Formula	Space group	System	experiment	Theory	Remark	Result
WMoSe4	P-3m1	Br substituting for Se (site 2 of 4), 1 in 24	-	vdW-DF-cx	doubtful	total spin moment per cell 0.246 Bohr magnetons; largest on-site spin moment 0.069 Bohr magnetons
monoclinic IrTe2	C2/m, No. 12	(0 0 1) surface, 9.0 Å film	-	optB88-vdW	-	surface energy per unit area 0.96 J/m^2
tetragonal AlCoCuMn	P4mm, No. 99	-	-	SevenNet-l3i5 (machine-learned potential)	not the ground state	formation energy -0.18 eV per atom
1T-PtSe2	-	ultrathin sheet, 3 layers	-	LDA	doubtful: it includes the strain energy of another functional's geometry	cleaving energy 0.54 J/m^2
AsGaInN	-	(11-20) surface slab, about 7 Å thick (on the ordered crystal's own axes)	-	GGA-PBEsol	-	unit-cell parameter a 6.261 Å; unit cell dimension b 6.926 Å; average nearest-neighbor distance 2.155 Å; z_max − z_min of the atomic positions 6.854 Å
monoclinic Ge3Pd4Si	Pm, No. 6	-	-	GGA-PBEsol	-	density of states N(E) averaged over approximately E_F ± 0.4 eV 0.268 states/eV per atom; alloy formation enthalpy from the Pnma parent compounds PdGe and PdSi 3.448 meV atom⁻¹
trigonal C4Si3Sn	P3m1, No. 156	(11-20) surface, 8.0 Å film	-	HSE06@PBE	-	calculated energy band gap 1.02 eV
monoclinic GaNbSi2	P2_1, No. 4	(0 0 1) surface, 10.0 Å film	-	GGA-PBEsol	-	average nearest-neighbor distance 2.510 Å; extent of the slab's atomic coordinates along the surface normal 9.239 Å; minimum distance between any two atoms 2.445 Å
Au	-	substitutional indium (In_{Au}), 3.7% In	-	LDA	-	unit-cell parameter a 4.053 Å; average nearest-neighbor distance at the 12-coordinate dopant site 2.870 Å; relative variation of the volume per atom 0.618 %
Si2GeSn	P3m1	(11-20) surface, 6.1 Å film, hydrogen-capped	-	LDA	-	ionization potential 5.17 eV
GaSb	Pa-3	(001) surface, 3.8 Å film	-	GGA-PBE	-	surface energy per unit area 0.24 J/m^2
α-cristobalite O2Si	-	-	formation enthalpy = -909 kJ/mol, or -3.14 eV/atom (α-cristobalite, 298 K)	LDA	-	formation energy -3.14 eV per atom
orthorhombic GePdPtSi	Pmn2_1, No. 31	-	-	WC	-	V/N 15.6 Å3/atom
trigonal As3BrCa6Cl2	P31m, No. 157	-	-	GGA-PBE	-	formation energy -1.75 eV per atom
monoclinic GeN4SiSn	P2_1/m, No. 11	-	-	GGA-PBEsol	-	calculated energy band gap 1.76 eV
hexagonal Cl3Zr	P6_3/mcm, No. 193	hafnium incorporated on the zirconium sublattice (Hf_{Zr}), 1 in 6	-	r²SCAN+D3(BJ)	doubtful	density of states N(E) averaged over approximately E_F ± 0.4 eV 0.219 states/eV per atom
orthorhombic AgIn6Ni5	Pmmm, No. 47	-	-	MACE-MPA-0 (machine-learned potential)	-	bulk modulus B_0 86 GPa
orthorhombic Al2As3Ga	Imm2, No. 44	(0 1 0) surface, 12.2 Å film	-	r²SCAN	-	E_vac − E_CBM 4.04 eV
cubic Br3ClK4	Im-3m, No. 229	-	-	PET-OMat-S (machine-learned potential)	-	V/N 31.9 Å3/atom
tetragonal CoIrNiSi6	I4mm, No. 107	-	-	GGA-PBEsol	-	density of states N(E) averaged over approximately E_F ± 0.2 eV 0.284 states/eV per atom
monoclinic HfNbSe4	P2/m, No. 10	ultrathin sheet, 2 layers	-	LDA	-	work function Φ 5.19 eV
rhombohedral Br2Cl3Li5	R-3m, No. 166	(11-20) surface, 7.2 Å film	-	GGA-PBE	doubtful: it includes the strain energy of another functional's geometry	surface energy per unit area 0.26 J/m^2
MoSeTe	P63mc	sheet, 2 layers	-	LDA (VWN)	-	calculated energy band gap 0.70 eV
tetragonal AlAs5Ga4	I-4, No. 82	(1 0 0) surface, 18.0 Å film	-	GGA-PBEsol	-	average nearest-neighbor distance 2.477 Å; extent of the slab's atomic coordinates along the surface normal 16.90 Å; minimum distance between any two atoms 2.437 Å